First-principles data

Ni substituting for Si at the metastable form of the coincidence interface of Si-terminated NiSi2(111) with O-terminated α-quartz SiO2(0001) (most stable site, one antisite atom per 0.88 nm², matched at 7:4 surface cells, rotated by 19.1°, SiO2 strained by 2.4% and 2.4%) was studied in r²SCAN (remark: an idealized interface, with no sites tried inside the SiO2; the partner has distorted; the clean interface may be only metastable), where its shortest Ni-Si bond length at the antisite atom equals 2.36 angstrom, its nearest-neighbour Ni-Ni distance of the antisite atom equals 2.43 angstrom, its Bader charge of the antisite Ni atom equals -0.15 e and its Voronoi atomic volume of the antisite Ni atom equals 12.6 Å³.
Ni substituting for Si at the coincidence interface of Si-terminated NiSi2(111) with Ti-terminated TiN(111) (most stable site, one antisite atom per 0.88 nm², matched at 7:12 surface cells, rotated by 10.9°, TiN strained by -2.8% and -2.8%) was studied in r²SCAN (remark: an idealized interface, with no sites tried inside the TiN), where its shortest Ni-Si bond length at the antisite atom equals 2.45 angstrom, its nearest-neighbour Ni-Ni distance of the antisite atom equals 2.50 angstrom, its Bader charge of the antisite Ni atom equals -0.15 e and its Voronoi atomic volume of the antisite Ni atom equals 12.9 Å³.